First-principles data

Compound  Case  Method  Remark  Result
Si33.33O66.67 glass  arsenic atom occupying an oxygen site, avg. over sites  hybrid DFT (HSE06)  this method failed its lab check; a learned potential made the glass; HSE06 spreads holes too much in silica  defect U_eff, charge state 0 2.36 eV
Al50N50 glass  cobalt at an interstitial site, avg. over sites  hybrid DFT (HSE06)  this method failed its lab check in oxides; a learned potential made the glass  defect U_eff, charge state +2 1.77 eV; defect U_eff, charge state +1 1.64 eV